First-principles data

- MgIr2Ga (P4/mmm, No. 123): HSE06 hybrid DFT (remark: doubtful) average Fermi velocity 11.41 10⁵ m/s
- BaCa2Al (P4/mmm), on the lattice of BaCa2Mg: DFT-LDA average Fermi velocity 2.913 10⁵ m/s
- LiAu2Sn (Fm-3m): HSE06 hybrid DFT (remark: doubtful) average Fermi velocity 13.19 10⁵ m/s
- LaSn2Sb (P4/mmm, No. 123): r2SCAN meta-GGA (remark: doubtful) average Fermi velocity 7.192 10⁵ m/s
- Ba2IrCu (R3m, No. 160), P = 0.5 GPa: SOGGA11 (remark: doubtful) average Fermi velocity 2.330 10⁵ m/s
- InBi (indium monobismuthide) (P4/nmm, No. 129), +2.25% shear, axes [100] and [001]: optB88-vdW average Fermi velocity 5.677 10⁵ m/s, strain-induced change in total energy 1.123 meV per atom, shearing stress 0.482 GPa
- Ca2AuB (R3m, No. 160), in the Ca2IrB lattice: HISS+SOC (remark: doubtful) average Fermi velocity 5.317 10⁵ m/s
- InSnSb2 (R-3m, No. 166): HSE06 hybrid DFT average Fermi velocity 10.72 10⁵ m/s, GH 23.72 GPa, VRH-averaged elastic modulus E 62.58 GPa, second-order elastic constant C11 93.25 GPa, second-order elastic constant C12 34.10 GPa, second-order elastic constant C13 46.67 GPa